When the gas-phase protolysis SiClF2CH3 + HF → SiClF3 + CH4 is calculated with ωB97M-V//ωB97X-D3(BJ) (remark: this method missed its lab check on activation energies), the 298 K activation enthalpy for the singlet channel measured from the separated-reactant asymptote is 145.8 kJ/mol.